[PW91] MgCl2 (P42/mnm), neutral Mg vacancy, under -1% of biaxial strain in the (001) plane, 24-atom cell (remark: doubtful: the moment doesn't fit the electron count, so bands are partly filled on this k-mesh): M_tot per cell = 1.708 Bohr magnetons, maximum spin magnetic moment on a single atom = 0.223 Bohr magnetons
[PBE] Pb3Ge2Si (P3m1), (11-20) surface, 4.5 Å film: electron affinity = 4.06 eV